Calculated properties

DFT-PBEsol gives Ag1 Co7 Ta4 [R-3m] a lowest zone-center optical phonon frequency (negative if imaginary) of -99.76 cm⁻¹. vdW-DF-cx predicts that Ag1 Au1 In2 Te4 [I-42m] has a theoretical E_gap of 0.00 eV. TASK predicts that Bi2 Ge1 Te4 [R-3m] (+1% biaxial strain in the (10-10) plane) has a conduction-band effective mass of 0.29 m0. BEEF-vdW gives Al2 C6 Cl10 N2 S4 [P-1] (at 1.5 GPa) a hole conductivity effective mass (directional harmonic mean) of 3.114 m0.